DFT results

TiSeTe, freestanding sheet, at the lattice parameters of ZrSeTe / r2SCAN / theoretical direct band gap 0.211 eV